Computed values

[r²SCAN] indium phosphate [Pnma]: static k value = 9
[r²SCAN] benitoite-type BaSnSi3O9: static k value = 8
[r²SCAN] KSrNb2O6F [Immm]: static k value = 25
[r2SCAN and r2SCAN+rVV10] RhSeF [C2/m]: static k value = 12
[r²SCAN] Sr2SnO4 [P42/ncm]: static k value = 14
[r²SCAN] ScWN3 [R3c]: static k value = 67
[r2SCAN and r2SCAN+rVV10] NdPdBi [F-43m]: static k value = 22
[r²SCAN] La2ScInO6 [P2_1/c]: static k value = 27
[r2SCAN and r2SCAN+rVV10] Cd4SeS3 [Pmn2_1]: static k value = 9
[r²SCAN] Cu6TaVSe8 [P-4m2]: static k value = 7
[r2SCAN and r2SCAN+rVV10] KErS2 [R-3m]: static k value = 11
[r2SCAN and r2SCAN+rVV10] rubidium magnesium chloride [P6_3/mmc]: static k value = 8
[r2SCAN and r2SCAN+rVV10] Cu2WTe4 [I-42m]: static k value = 11
[r²SCAN] α-BBO (BBO): static k value = 7 [lab value: BaB2O4 (β, R3c): static permittivity = 6.7 (single crystal, in the basal plane, unclamped)]
[r2SCAN and HSE06] Y3AlVS7 [P6_3]: static k value = 14
[r2SCAN and HSE06] YCrS3 [Pnma]: static k value = 18
[r2SCAN+U and HSE06] Fe11O12 [P-1]: static k value = 18
[r2SCAN+U and HSE06] tetragonal double perovskite strontium iron niobate: static k value = 46 [lab value: SrFe0.5Nb0.5O3 (alloy): static permittivity = 45 (ceramic, microwave frequency)]
[r2SCAN+U and HSE06] manganese(II) metaphosphate [C2/c]: static k value = 6
[r2SCAN and r2SCAN+rVV10] MgCdSeS [P3m1]: static k value = 8
[r²SCAN] Ca3YRhO6 [R-3c]: static k value = 16
[r²SCAN] AgMgRhF6 [P-31c]: static k value = 5
[r²SCAN] lithium lanthanum tetraphosphate [C2/c]: static k value = 6
[r²SCAN] CuCo4GaS8 [F-43m]: static k value = 15
[PBEsol+U] alpha-nickel molybdate [C2/m]: static k value = 10
[r²SCAN] lithium aluminum nitride [Ia-3]: static k value = 9
[r2SCAN and HSE06] Ag2PtF8 [C2/m]: static k value = 7
[r²SCAN] Li2ZnGeS4 [Pc]: static k value = 7
[r2SCAN+U and HSE06] AlVMoO6 [P4_2nm]: static k value = 55
[r²SCAN] Cs3NpO4(OH)2·3H2O [C2/c]: static k value = 7
[r2SCAN and HSE06] AgPdZr2F11 [C2/m] (remark: has imaginary modes): static k value = 9
[r²SCAN] HgZn2S3 [Fdd2]: static k value = 12